Calculations on Cu1 Ga1 In1 O4 (R3m) with r2SCAN (remark: the magnetic order is undecided) yield a magnetic moment of 0.1 μB per atom.
Calculations on Cu3 Na1 O4 (Pm-3n) with r2SCAN (remark: the magnetic order is undecided) yield a magnetic moment of 0.0 μB per atom.
Calculations on CaIrO3-type sodium zinc fluoride with HSE06 yield a magnetic moment of 0.0 μB per atom.
Calculations on NaCuF3 (sodium copper trifluoride) (Pbam) with r2SCAN yield a magnetic moment of 0.0 μB per atom.
Calculations on RbAl(SO4)2 (rubidium aluminium sulfate) (P-3) with r2SCAN+rVV10 yield a magnetic moment of 0.0 μB per atom.
With r2SCAN, we obtain for B1 Ca4 Mn1 N6 (I-42m) a magnetic moment of 0.0 μB per atom.
Calculations on Pt1 Sr1 Te1 (F-43m) with PBE yield a magnetic moment of 0.0 μB per atom.
Calculations on LaBiO2Cl2 (P4mm) with r2SCANh yield a magnetic moment of 0.0 μB per atom.
With r2SCAN, we obtain for Be1 Ir1 Si1 (Pnma) a magnetic moment of 0.0 μB per atom.
With r2SCAN+rVV10, we obtain for Cs4 Fe1 I2 S2 (Immm) a magnetic moment of 0.0 μB per atom.
Calculations on AlP (aluminium phosphide) (Pbca) with r2SCANh yield a magnetic moment of 0.0 μB per atom.
Calculations on PNH3Br3 (C2/m) with r2SCAN+D4 yield a magnetic moment of 0.0 μB per atom.
Calculations on Cd3 Cs2 K1 P3 (P4/nmm) with r2SCAN yield a magnetic moment of 0.0 μB per atom.
Calculations on Ag1 Bi2 (I4/mcm) with r2SCAN yield a magnetic moment of 0.0 μB per atom.
Calculations on KYVO4 (P4/nmm) with r2SCAN+U yield a magnetic moment of 0.0 μB per atom.
With r2SCAN, we obtain for RbAu (rubidium auride) (Pm-3m) a magnetic moment of 0.0 μB per atom.